{"formula": "InGaZnO₄ (amorphous, low density, 4.75 g/cm³)", "case": "O atom (bonded to 1 Ga and 2 Zn; 2.88 Å from the defect) at an O vacancy holding two H (charge +2; as one H on metal and a hydroxyl; the missing O was bonded to 2 In and 1 Ga; nearest metals Ga at 1.7 Å, In at 2.0 Å, In at 2.4 Å, Ga at 3.3 Å and Zn at 3.8 Å)", "xc": "r2SCAN", "remark": "such values missed their lab check; a learned potential made the glass", "¹⁷O quadrupole coupling C_Q (eQV_zz/h) [MHz]": 4.34, "electric field gradient asymmetry parameter": 0.81}
{"formula": "α-cristobalite SiO₂(101) with a single-silanol surface concentration of 4.9 × 10¹⁴ cm⁻²", "case": "reaction O-SiH2I* + NH2 → O-SiHI* + NH3 (hydrogen abstraction by a radical; following O-H* + SiH2I2 → O-SiH2I* + HI; the grafted Si is bonded to one O of the surface), simulation cell of area 1.63 nm²", "xc": "r2SCAN+rVV10", "vibrational zero-point contribution to the energy barrier from the adsorbed state [eV]": -0.02, "zero-point energy of the transition state relative to that of the isolated reactants [eV]": 0.07, "zero-point contribution to the reaction energy, with reactants and products each at infinite separation [eV]": 0.15}
{"formula": "Zr(NMe2)4 adsorbed on fluorinated monoclinic HfO2(-111), with 18.3 F per nm²", "case": "coverage 0.76 per nm², intact", "xc": "rev-vdW-DF2//r2SCAN+rVV10", "remark": "not checked against measurements; the surface is metastable, as it has a lower form; a bond of the surface opens", "E_ads (negative for stable adsorption) [eV]": -2.25}
{"formula": "SiF₂CH₃(a) → SiFCH₃(a) + F(a) on the Ru(0001) facet", "xc": "rev-vdW-DF2", "remark": "not checked against measurements", "reaction energy with each species adsorbed separately [eV]": 0.69}
{"formula": "gas-phase dissociation Ti(SiMe3)Cl3 → Ti(SiMe3)Cl2 + Cl", "xc": "B2GP-PLYP-D3(BJ)//ωB97X-D3(BJ)", "remark": "not checked against measurements", "energy required to break the bond at T = 0 K [eV]": 4.64}
{"formula": "clean Si(001)-2×1", "case": "reaction SiH3Cl(g) → SiH2Cl* + H* (dissociative adsorption) at neighbouring atoms of two dimers in one row (bare Ge and bare Ge), 2.36 nm² cell", "xc": "rev-vdW-DF2//r2SCAN+rVV10", "remark": "not checked against measurements", "adsorption energy before reaction (negative if bound) [eV]": -0.36}
{"formula": "loss of one H atom from adsorbed CH₃N to the surface, forming CH₂N* and H*, on Al-terminated Al₃Ti(110)", "xc": "r2SCAN+rVV10//rev-vdW-DF2", "remark": "the same calculation in rev-vdW-DF2 missed its lab check", "forward barrier E_a,fwd, referenced to the adsorbed reactant [eV]": 1.13}
{"formula": "Mo(110), with half a layer of O in threefold hollows (2×1)", "case": "S atom (bonded to H and C, and to Mo of the surface) of intact adsorbed BuSH, coverage 0.89 per nm²", "xc": "r2SCAN ΔSCF on r2SCAN+rVV10 geometries", "remark": "its lab check passed, but had no case like this; at best metastable, as a reacted form is lower", "Fermi-referenced S 2p3/2 XPS binding energy calibrated to a single measured peak [eV]": 163.69}
{"formula": "α-Al₂O₃ (0001), clean surface", "case": "reaction AlCl3(PMe3)* + 3 H* (on O) → Al vacancy holding 3 H + AlCl3(PMe3)(g) at a top Al atom (originally bonded to 3 O), cell area 1.37 nm²", "xc": "RPBE//r2SCAN+rVV10", "remark": "not checked against measurements; a state may be metastable", "energy cost of releasing the etch product from the surface into the gas phase [eV]": 1.05}
{"formula": "freestanding (010)-oriented ZrO₂ thin film 8 cation layers thick, cut from the ferroelectric orthorhombic Pca2_1 phase", "case": "polar axis: c, in-plane lattice: relaxed, reference area: as cut, adsorbates: none", "xc": "r2SCAN+rVV10", "remark": "not checked against measurements", "mean surface M–(μ_2-O) bond distance [Å]": 1.99, "average Bader charge of 2-fold coordinated surface O [e]": -1.22, "mean surface M–(μ_4-O) bond distance [Å]": 2.24, "average Bader charge of 4-fold coordinated surface O [e]": -1.38}
{"formula": "slab of Si(111) whose top-layer atoms are each capped with one H", "case": "etch step (*Si)SiHCl2 + HF(g) → *SiH + SiHCl2F(g) (HF breaking the last Si-Si back bond), in-plane cell area of 1.15 nm²", "xc": "HSE06-D3(BJ)//r2SCAN+rVV10", "remark": "its k-points omit Γ, so the gap may be too wide", "calculated energy gap E_g of the thin slab with its surface states prior to the reaction [eV]": 1.85, "E_HOMO (slab, before reaction, vs. vacuum) [eV]": -5.60, "slab conduction band minimum (CBM) including surface states, relative to vacuum, before reaction [eV]": -3.74, "calculated gap between the highest occupied and lowest unoccupied levels of the thin slab at the TS, including surface states [eV]": 1.86, "calculated thin-slab E_gap incl. surface states after reaction and desorption of any volatile product [eV]": 1.85, "top of the slab's occupied states relative to vacuum at the end of the step, with any evolved gas removed [eV]": -5.27}